We ran r2SCAN on scandium gallium telluride (Sc7Ga2Te2) [Imm2] and found that its Fermi-level DOS projected onto Sc 3d orbitals (per eV per Sc atom) is 0.77, its Fermi-level DOS projected onto Ga 4s orbitals (per eV per Ga atom) is 0.010, its Fermi-level DOS projected onto Ga 4p orbitals (per eV per Ga atom) is 0.15, its Fermi-level DOS projected onto Te 5s orbitals (per eV per Te atom) is 0.004 and its Fermi-level DOS projected onto Te 5p orbitals (per eV per Te atom) is 0.048. When WCoRuIr [Pmmm] is calculated with r2SCAN, the Fermi-level DOS projected onto W 5d orbitals (per eV per W atom) is 0.21, the Fermi-level DOS projected onto Co 3d orbitals (per eV per Co atom) is 0.48, the Fermi-level DOS projected onto Ru 4d orbitals (per eV per Ru atom) is 0.62 and the Fermi-level DOS projected onto Ir 5d orbitals (per eV per Ir atom) is 0.46.